HSE06 predicts that a technetium dopant on a gallium site in cubic gallium monoarsenide (net magnetization 1 μB (q = +1), 0 μB (q = 0)) has a configuration-coordinate difference ΔQ between the q = +1 and q = 0 equilibrium geometries of 1.05 amu^½ Å and a maximum atomic displacement between charge states +1 and 0 of 0.04 Å.

ωB97M-V/SMD//B3LYP-D4 gives the first reaction intermediate as H3O⁺ in aqueous solution hydrolyses the Si-N bond of SiF3-NHSiH3 (a Si₃N₄ cluster model) (2 further explicit waters, etchant at 1 mol/L, associative path; at this point: adduct) a Wiberg bond index (WBI) for the Si-N bond to the departing group of 0.74, a q_IAO(central Si) of 2.00 e, an IAO partial charge of the leaving nitrogen atom of -1.17 e and a Wiberg bond order (WBO) of the new silicon–oxygen bond of 0.37.

rev-vdW-DF2 gives CH2C(CH2)NH* → CH2C(CH2)N* + H* on Hf/N-terminated HfN(100) a stretched N-H bond length in the TS geometry (bond breaking) of 1.59 Å, a magnitude of the imaginary vibrational wavenumber at the saddle point, slab kept rigid of 1232 cm-1, a Bader charge on the adsorbate in the transition state (net) of -1.74 e and an E_ZPE(TS) − E_ZPE(IS) of -0.19 eV.

PBEsol predicts that a single Cu adatom on Al(111) with Ir in a quarter of its top layer (remark: the same calculation in r2SCAN+rVV10 missed its lab check on metal adatoms; a lower site may have been missed; the adatom is metastable, as it's lower once it enters or rearranges the surface; the adatom is partly embedded, or the surface buckles under it; probably depends on the cell's size; the added element's arrangement is assumed) has a ΔE_ads from the free atom (negative = exothermic) of -4.983 eV.

HSE06 predicts that a Mn_Ga center in InGaZnO4 (IGZO) in P2/m (Ga and Zn ordered in rows, charge -1, spin 5/2, about Cs symmetry, nucleus: In with 6 O at 2.17 to 2.23 Å, 3.66 Å from the atom with the most spin) (remark: the isotropic part lacks core polarization) has a smallest-magnitude principal value of the ¹¹⁵In hyperfine tensor of 7.56 MHz, an indium-115 hyperfine tensor eigenvalue with the second-largest absolute value of 7.80 MHz and a principal ¹¹⁵In hyperfine coupling constant of largest magnitude of 8.98 MHz.

LAK with a full core hole on r2SCAN geometries gives an O atom (of a hydroxyl; neighbours Zn at 2.00 Å (which has 5 O), In at 2.24 Å (6 O), In at 2.32 Å (6 O); H at 0.990 Å; 0.99 Å from the defect) at interstitial H (charge +1; as a hydroxyl; nearest metals Zn at 2.5 Å, In at 2.8 Å, In at 2.9 Å, In at 3.0 Å and In at 3.0 Å) in amorphous mixed oxide of indium, gallium and zinc in the atomic proportions 10:1:1 (broadened by 1 eV, energy scale aligned to the experimental peak of ZnO) (remark: not checked against measurements; a learned potential made the glass; the structure isn't a minimum in HSE06; includes a lasting rearrangement of the glass) a X-ray absorption cross-section σ at O K-edge peak 1 of 2 of 0.82 Mb and an O K-edge absorption cross section at the 2nd of 2 peaks of 1.31 Mb.

r2SCAN gives zincblende Al0.67Sc0.33N with 4.17% of the cations replaced by Si and 4.17% of the anions by C (zero stress, one Al30Sc16Si2C2N46 special quasirandom structure (SQS)) (remark: not checked against measurements) an a of 4.537 Å.

PBEsol on r2SCAN geometries predicts that vacancy-mediated Ti diffusion in WC (tungsten carbide) in P-6m2 (W-site substitutional–vacancy pair, vacancy also on the W site) (remark: the same calculation in r2SCAN missed its lab check; may not be converged with the cell's size) has an extrinsic diffusion activation energy (fixed vacancy concentration) of 3.50 eV.

PBEsol on HSE06 geometries gives the O_P-Cd_Ga associate in cubic gallium phosphide (charge -1, spin 1/2, about C3v symmetry, nucleus: Ga with 1 O at 2.05 Å and 3 P at 2.38 to 2.40 Å, with the most spin, mean of 3 alike) (remark: this charge is never the stable one; probably depends on the cell's size) a Voronoi spin population of the atom of 0.092 electrons.

r2SCAN+rVV10 gives the reaction N(surface) + 3/2 Cl2(g) → 3 Cl(surface) + 1/2 N2(g) on initially bare VN(100), after replacing 1.5 N per nm² by 3 Cl each (0.67 nm² cell) (remark: not checked against measurements; its electronic state is in doubt) an average reaction energy from zero to this coverage of -4.83 eV.

B2GP-PLYP-D3(BJ)//ωB97X-D3(BJ) gives the gas-phase dissociative ionization e⁻ + Co(vtms)(CO)(NO) → Co(vtms)(NO)⁺ + CO + 2 e⁻ (vtms: vinyltrimethylsilane) (remark: not checked against measurements; a ground state's spin is unsure) a reaction threshold energy from thermochemistry at 0 K of 8.37 eV.

r2SCAN+rVV10 gives the reaction NH3(g) → N(surface) + 3/2 H2(g) on TiSi2(C54)(001), rearranged from the bare surface, at 3.8 adsorbed N per nm² (1.57 nm² supercell) (remark: not checked against measurements; a rebuilt layer, which a real surface needn't reach) an average reaction energy from zero to this coverage of -0.73 eV.

PBEsol ΔSCF on r2SCAN+rVV10 geometries predicts that a Hf atom (bonded to 4 N, and to 2 N of the surface) of intact adsorbed Hf(NMe2)4 on bare AlN(10-10) (coverage 0.59 per nm²) (remark: its lab check passed, but had no case like this; partly dissociated, with a bond stretched by over 18%; its calibration, in a metal, may not carry over; less sure for a transition metal in a compound) has an EB(Hf 4f7/2) (adsorbate-free surface E_vac = 0, calibrated to one experimental line) of 21.17 eV.

HSE06 gives Ti on Cd's site in zinc-blende CdTe in F-43m (net spin 1 μB at charge +1 and 2 μB at charge 0) (remark: such barriers missed their lab check, and real ones can be far lower) a classical electron capture barrier at charge +1 from the configuration coordinate diagram of 0.29 eV, a Marcus electron-capture barrier, q = +1 of 0.27 eV, a classical hole capture barrier at charge 0 from the configuration coordinate diagram of 0.22 eV and a Marcus-theory energy barrier to hole capture, initial charge 0 of 0.21 eV.

HSE06 gives interstitial O near the interface of amorphous Al2O3 on amorphous InGa3Zn2O8 (1.9 Å into the amorphous InGa3Zn2O8 from interface 1, bonded to 2 Ga + 1 Zn at charge +1, bonded to 1 Ga + 1 In + 1 Zn at charge -2, Fermi level at the VBM of amorphous InGa3Zn2O8, against O2 molecules) (remark: one site in one model; the defect moves or rebonds away from this site; not checked against measurements) a formation energy of the defect with charge q = +1 of -0.67 eV and a formation energy of the defect with charge q = 0 of 0.96 eV.

r2SCAN gives the 180° domain wall on (11-20) in R3c LiNbO3 (the Y wall, at -3% biaxial strain across the polar axis) a domain-wall width, defined as 2ξ of the fitted tanh profile of 2.5 Å.

DD-RSH-CAM gives a N_i center in rhombohedral lanthanum aluminate a nearest-neighbour N–O distance, charge state +3 of 1.37 Å, a nearest-neighbour N–O distance, charge state +2 of 1.32 Å, a nearest-neighbour N–O distance, charge state 0 of 1.30 Å and a nearest-neighbour N–O distance, charge state -1 of 1.41 Å.

rev-vdW-DF2//r2SCAN+rVV10 gives the reaction Co* + 2 Cl* + 2 Hhfac(g) → Co(hfac)2(g) + 2 HCl(g) at the added Co atom (originally bonded to 4 Cl) on CoCl2(10-14) with an extra CoCl2 formula unit (1.49 nm² supercell) (remark: r2SCAN+rVV10 missed its lab check on which materials etch; another spin state is close in energy) an overall reaction energy, normalised to the number of atoms removed of 0.66 eV.

RPBE on r2SCAN geometries predicts that substitutional P on the Ti site in amorphous Ti42C17N41 (site-averaged) (remark: not checked against measurements; a learned potential made the glass; only 1 site gave a value; sites were chosen for an easy hop of the host's atom) has a vacancy-assisted diffusion activation energy measured from the Ti self-diffusion value (difference of migration barriers, less the binding to the vacancy) of 0.10 eV.

r2SCAN+rVV10 predicts that the removal of one surface atom as SiCl(g) on initially bare 4H-SiC(11-20), after adsorbing 0.9 HCl per nm² (1.07 nm² cell) (remark: not checked against measurements; an upper bound) has a lowest-energy removal cost among the sites examined, any ligands taken off the surface of 8.97 eV.

ωB97M-V//ωB97X-D3(BJ) predicts that gas-phase abstraction from Ga(C2H5)3 by NH2 to form Ga(CH3CH)(C2H5)2 and NH3 has an enthalpy of reaction at 298 K of -56.0 kJ mol⁻¹, a ΔGr at 1 bar and 100 °C of -59.3 kJ mol⁻¹, a ΔGr at 1 bar and 200 °C of -60.3 kJ mol⁻¹, a ΔGr at 1 bar and 300 °C of -61.2 kJ mol⁻¹ and a ΔGr at 1 bar and 400 °C of -62.2 kJ mol⁻¹.

PBEsol on r2SCAN geometries gives Bi migration by the vacancy mechanism in IrO2 in P42/mnm (on Ir's site, paired with a vacancy of Ir, rich limits set by the pure elements or spontaneous vacancies, ignoring other compounds) (remark: the same calculation in r2SCAN missed its lab check; diffusion in real samples may be far faster) an Ir-rich activation energy for diffusion via equilibrium vacancies of 7.18 eV and an O-rich activation energy for diffusion via equilibrium vacancies of 4.52 eV.

B2GP-PLYP-D3(BJ)//ωB97X-D3(BJ) gives the gas-phase dissociative electron attachment e⁻ + Cr(CO)5(OH2) → Cr(CO)4(OH2)⁻ + CO (remark: not checked against measurements) a reaction threshold energy from thermochemistry at 0 K of 0.22 eV.

HSE06 ΔSCF on r2SCAN+rVV10 geometries gives an N atom (bonded to 3 H, and to Si of the surface) of intact adsorbed NH3 on bare Si0.5Ge0.5(100), with buckled dimers (p(2×2)) (coverage 0.82 per nm²) (remark: one random arrangement of the alloy) an EB(N 1s) (adsorbate-free surface E_vac = 0, calibrated to one experimental line) of 406.72 eV.

harmonic transition-state theory on rev-vdW-DF2 predicts that CH3OH* → CH3O* + H* on Cp-precovered Mo(321) (2.4 Cp/nm²) (supercell area of 1.67 nm²) (remark: this method missed its lab check on clean surfaces' barriers; the layer has a lower arrangement that the search missed; any barrier to entering the layer is left out) has a log10 γ (reaction probability per gas-phase collision with the surface, no blocking by the layer, 300 °C) of -0.1.

RPBE on rescaled rev-vdW-DF2 geometries predicts that Hf_Ni in FM Ni(100) (site depth 3.4 Å) (remark: the same calculation in rev-vdW-DF2 missed its lab check on pure metals) has a formation energy of substitutional Hf on the Ni site, referenced to solid Hf and ferromagnetic solid Ni of -1.14 eV and an E_seg (vs. equivalent site 5.2 Å deep, negative when this site is preferred) of 0.01 eV.

r2SCAN gives Pd diffusion along the Cu(111)/Si-terminated 3C-SiC(111) coincidence interface (13:9 surface unit cells, twist angle 13.9°, in-plane strain in SiC of -1.4% and -1.4%) (remark: this method missed its lab check; an idealized interface) an Ea along [-101], with any defect formation energy included of 1.82 eV, an Ea along [1-21], with any defect formation energy included of 1.82 eV, an activation energy in the easiest direction minus the bulk value of -0.25 eV and a ΔQ + E_seg for the direction of lowest activation energy, with ΔQ = Qgb − Q_bulk of -0.51 eV.

rev-vdW-DF2 gives BH3* → BH2* + H* on Ir(111) already carrying 21.3 × 10¹⁴ B adatoms/cm² (supercell area of 1.03 nm²) (remark: the surface itself rearranges; the layer rearranges into a higher form than its reference, and a lower one may exist; the search may have missed a lower arrangement of the layer) a stretched B-H bond length in the TS geometry (bond breaking) of 1.63 Å, a magnitude of the imaginary vibrational wavenumber at the saddle point, slab kept rigid of 679 cm-1, a Bader charge on the adsorbate in the transition state (net) of -0.28 e and an E_ZPE(TS) − E_ZPE(IS) of -0.08 eV.

r2SCAN predicts that a Ga atom (bonded to 4 O; 3.30 Å from the defect) at interstitial H (charge -1; as a hydroxyl; nearest metals Zn at 2.4 Å, Zn at 2.4 Å, Zn at 2.7 Å, Zn at 2.9 Å and Ga at 3.3 Å) in amorphous gallium zinc oxide with an atomic Ga:Zn ratio of 1:2 (remark: such values missed their lab check; a learned potential made the glass; metals trap two of the electrons, and in HSE06 such forms are almost never as stable as charge +1; includes a lasting rearrangement of the glass; the sign means little, as η is near 1) has a C_Q (e²qQ/h) of ⁷¹Ga of -6.5 MHz and an EFG tensor asymmetry of 0.99.

PBEsol on r2SCAN+rVV10 geometries gives a free-standing (101) film of 3 cation layers cut from monoclinic (P21/c) Hf0.5Zr0.5O2 (Hf and Zr in alternate planes, bare) (remark: not checked against measurements; the film left that phase as it relaxed, and what it became depends on the search) an abs. face-to-face vacuum-level offset of 0.10 eV.

r2SCAN+rVV10 on r2SCAN geometries gives the recoil ejection of Pt from the surface of adsorbate-free Pt(110) (outward normal kick, outermost Pt site with 7 Pt-Pt bonds to the surface, 0.87 nm² surface cell at 0 K) (remark: the same calculation in r2SCAN missed its lab check on differences between elements' cohesive energies; r2SCAN probably overstates the slab's magnetism) an unrelaxed removal energy of neutral Pt (all atoms fixed) of 6.49 eV.

DD-PBE0 on HSE06 geometries gives P on Si's site next to a vacancy of Hf in HfSiO4 in I41/amd (charge 0, spin 1/2, about C1 symmetry, nucleus: O with 1 Si at 1.63 Å and 2 Hf at 2.10 to 2.33 Å, 2.76 Å from the atom with the most spin) (remark: this charge is never the stable one) a ¹⁷O A_iso of -6.36 MHz, a ¹⁷O dipolar hyperfine coupling T (A∥ = a_iso + 2T) of -5.27 MHz and a Voronoi spin population of the atom of 0.027 electrons.